Computed values

We ran r²SCAN on Mn$_2$Ni$_9$Bi intermetallic (space group P4/mmm) and found that its magnetization M is 1.01 μB/atom.
We ran r2SCAN+rVV10 on Sr3Tm2UP6 (space group C2/m) and found that its m$_e$* along b is 7.4 mₑ, its effective mass of electrons at an angle of 7° to the crystallographic a axis is 10 mₑ and its electron mass 7° off the ab-plane normal is 11 mₑ.